According to hybrid DFT (HSE06), a (0001)-oriented trigonal Ni2ZnAl2 surface [#164] (4.9 Å thick film) has a calculated band gap of 0.00 eV.